Calculations on intermetallic AgAuIn$_2$ (Pmc2$_1$) (1/1 SL) with MS0 yield an electronic density of states near the Fermi level (within about 0.4 eV) of 0.310 states/eV per atom.
Calculations on Zr2PdAuGa2 (P-6m2) (1 + 1 superlattice) with mBEEF yield a volume of 17 A^3/atom.
With PET-OMat-S (machine-learned potential), we obtain for intermetallic YAuCd (P4/mmm) a bulk modulus K of 73 GPa.
Calculations on intermetallic TiTaRe$_2$Mo$_2$ (Pm) (2/2 SL) with r²SCAN yield a formation enthalpy of -0.1 eV atom⁻¹.
With RS-DDH, we obtain for CaMgPN$_3$ (Cm) (1/1 SL) a median optical transition energy of 10.21 eV.
With HSEsol, we obtain for Ge (P43212) a strong-absorption onset (α = 10 μm⁻¹) of 1.465 eV, a 589 nm reflectivity of 56.85 %, a refractive index n (λ = 589 nm) of 6.173, an extinction coefficient κ (λ = 589 nm) of 2.404, a refractive index n (λ = 193 nm) of 0.965 and an extinction coefficient κ (λ = 193 nm) of 2.616. As measured, Ge (Fd-3m) has a refractive index of 4.1 (at 2000 nm).
With GGA-PBEsol, we obtain for TaNbN2 (Pmma) (1 + 1 superlattice) a Debye temperature derived from elastic moduli of 647.2 K.
Calculations on BaSrC4 (Cm) (1 + 1 superlattice) with GGA-PBEsol yield a formation enthalpy of 0.1 eV atom⁻¹.
Calculations on Ca$_2$CdZnSe$_2$S$_2$ (Pmm2) (1/1 SL) with PET-MAD-S 1.6+D3(BJ) (machine-learned potential) yield a formation enthalpy of -1.4 eV atom⁻¹.
Calculations on CaMg$_2$S$_3$ (calcium magnesium sulfide) (P-3m1) with HSE yield a volume of 19 A^3/atom.
With MS-PBEl, we obtain for OsMnSn4 (I422) a calculated energy band gap of 0.0 eV.
Calculations on Ni$_2$PdPtSi$_2$ (nickel palladium platinum silicide) (P4mm) (1/1 SL) with GGA-PBEsol yield a formation enthalpy of -0.7 eV atom⁻¹.
Calculations on MnTe (manganese(II) telluride) (Fm-3m) with r²SCAN (remark: not the ground state) yield a net magnetic moment μ of 2.4 μB/atom.
Calculations on monoclinic Cu$_2$SiS$_3$ with SevenNet-0 (machine-learned potential) yield a formation enthalpy of -0.4 eV atom⁻¹.
Calculations on intermetallic Nb$_2$CrIr (P4/mmm) with MACE-MPA-0 (machine-learned potential) yield an elastic tensor component C$_{44}$ of 50.60 GPa, a maximum phonon frequency at Γ (simulation cell) of 263.2 cm^-1, a Poisson's ratio (Hill) of 0.403, a longitudinal acoustic velocity (polycrystalline average) of 5.114 km s⁻¹, a transverse elastic wave velocity in the polycrystal of 2.065 km s⁻¹ and a Debye temperature derived from elastic moduli of 278.6 K.
With GGA-PBEsol, we obtain for Zr6Si2BC (Amm2) (2 + 2 superlattice) a formation enthalpy of -0.8 eV atom⁻¹.